zircon-type gadolinium vanadate was studied in DD-PBE0, where its calculated largest Eg near the Fermi energy equals 4.911 eV, its calculated HOMO-LUMO gap equals 4.911 eV and its largest local magnetic moment (spin contribution) equals 6.838 μ_B.
Hf on the Ta site (Hf_Ta) in wolframite-type scandium tantalate (12.5% Hf-doped) was studied in r2SCAN+D3(BJ), where its calculated largest Eg near the Fermi energy equals 4.563 eV and its calculated HOMO-LUMO gap equals 0.000 eV.